{"formula": "Sn₃S₂Se₂Te₂", "sg": "P-3m1, trigonal", "case": "P3m1 chemical order, 17% hetero-pairs", "xc": "r2SCAN-L", "near-Fermi-level density of states (DOS, window half-width ≈ 0.4 eV) [states/eV per atom]": 0.246}
{"formula": "SbAs₃Se₂Te₄", "sg": "Pm, monoclinic", "xc": "rev-vdW-DF2", "formation energy [eV per atom]": -0.09}